First-principles data

1. AlSiCN (Pmn2<sub>1</sub>): HSE06 calculated min. direct gap 4.78 eV, calculated density 3.25 g/cm³, energy relative to competing phases 49 meV atom⁻¹